Crystal  System  Theory  Remark  Segregation energy from its most stable site in bulk Mo (negative if bound) [eV]
niobium interfacial diffusion at the coincidence-lattice interface of Mo(110) against Ti-terminated TiN(111)  14:13 heterointerface supercell, azimuthal angle 0.8°, misfit strain of 0.2% and -2.7% accommodated in TiN  PBEsol  the same calculation in r2SCAN missed its lab check; an idealized interface  0.06
B transport along the symmetric Σ13 (431)[-111] tilt grain boundary in bcc Mo  -  r2SCAN  this method missed its lab check  -2.60